Simulation summary

We ran r2SCAN+rVV10 on Ru3Rh2Al5 [P2/m] (on the lattice of Ru3Ni2Al5) and found that its electronic density of states near the Fermi level (within about 0.2 eV) is 0.508 states/eV per atom.
We ran r2SCAN on ZrHf2Ru3 [P4/mmm] and found that its formation enthalpy is -0.82 eV/atom.
When ordered Al2Hf0.5Zr0.5N2 [P2/m] is calculated with PET-OMat-S (machine-learned potential) (remark: doubtful: it includes the strain energy of another functional's geometry), the mixing enthalpy with respect to R-3m Al2ZrN2 and R-3m Al2HfN2 is -1.055 meV per atom.
When ordered TiPtSn0.25Si0.75 [I-42m] is calculated with r2SCAN, the formation enthalpy is -1.01 eV/atom.
We ran MACE-MPA-0 (machine-learned potential) on ordered Sr0.5Ca0.5Mn2P2 [Cmmm] (remark: doubtful: it relaxed to a cell whose proportions differ from the given one's by over 8%) and found that its shear sound speed (polycrystalline) is 2.964 km/s and its Θ_D (elastic) is 386.1 K.
When Y3Ru2Ni [P4/mmm] (-1% biaxial strain in the (110) plane) is calculated with r2SCAN (remark: without LO-TO splitting), the ω_max(Γ) is 226 1/cm.
We ran PBEsol on Mg4HgZnO6 [P-3m1] and found that its onset of the high-absorption region (α ≥ 10/μm) is 2.195 eV, its reflectivity R(λ = 589 nm) is 17.71 %, its optical constant n at 589 nm is 2.359, its optical extinction coefficient at a wavelength of 589 nm is 0.428, its optical constant n at 193 nm is 2.037 and its optical extinction coefficient at a wavelength of 193 nm is 0.678.
We ran r2SCAN on RbLuRuH6 [F-43m] and found that its formation enthalpy is -0.34 eV/atom.